Calculated properties

monoclinic ZnSn2F6 [C2/m] by r2SCAN+SOC → valence spin splitting 0.00 meV, valence spin splitting coefficient α 0.00 eV Å, conduction spin splitting 0.00 meV, conduction spin splitting coefficient α 0.00 eV Å
rhombohedral Rb2ZnSnBr6 [R-3] by r2SCAN+SOC → valence spin splitting 0.00 meV, valence spin splitting coefficient α 0.00 eV Å, conduction spin splitting 0.00 meV, conduction spin splitting coefficient α 0.00 eV Å
β-NaN3 by r2SCAN+SOC → valence spin splitting 0.00 meV, valence spin splitting coefficient α 0.00 eV Å, conduction spin splitting 0.00 meV, conduction spin splitting coefficient α 0.00 eV Å
orthorhombic LaBi2IO8 [Cmmm] by r2SCAN+SOC → valence spin splitting 0.00 meV, valence spin splitting coefficient α 0.00 eV Å, conduction spin splitting 0.00 meV, conduction spin splitting coefficient α 0.00 eV Å